{"compound": "substitutional N on the O site in amorphous In-Ga-O (In:Ga = 2:1)", "system": "at an O site originally bonded to Ga at 1.83 Å, In at 2.03 Å, In at 2.11 Å, Fermi level at the conduction band minimum, against ½N2 and ½O2", "method": "HISS", "remark": "a learned potential made the glass; not checked against measurements, and a related check on crystals missed; a single hole may be bound too weakly; one site in one model", "E_f (q = 0) [eV]": 4.88}